Crystal	Space group	Case	Theory	Result
orthorhombic AsCa₂MgSb	Cmc2₁	at a pressure of 2 GPa	PET-OMAD-S (machine-learned potential)	volume 25.9 A^3/atom
RbCaSb	P4/nmm	-	r2SCAN	formation energy per atom -1.00 eV atom⁻¹
orthorhombic GeO₄Si	Cmmm	-	HSE06	computed minimum direct band gap 5.261 eV
tetragonal CsH₄K₃	I4/mmm	(001) biaxial strain, ε = +1.6%	r2SCAN	volume 26.2 A^3/atom